Calculated properties

bare Ru(0001) compared with AlN(0001) (0.75 ML NH2 and 0.25 ML NH3 on the top-layer Al sites), initial uptake of bis(ethylcyclopentadienyl)ruthenium after the inhibitor acetic acid (100 Pa; a layer with a one-molecule gap in each cell wherever it stays), precursor partial pressure 10 Pa | transition-state theory on rev-vdW-DF2//r²SCAN+rVV10 (no better than guessing on published processes) (remark: this method missed its lab check on sticking probabilities; first steps on ideal surfaces, not a film's selectivity; this approach missed its lab check on selectivity; uptake on AlN may be too low; uptake on Ru(0001) is rough) | log10 of the uptake rate ratio of Ru(0001) to AlN at 150 °C: 25.1 | log10 of the uptake rate ratio of Ru(0001) to AlN at 250 °C: 20.1 | log10 of the uptake rate ratio of Ru(0001) to AlN at 350 °C: 16.7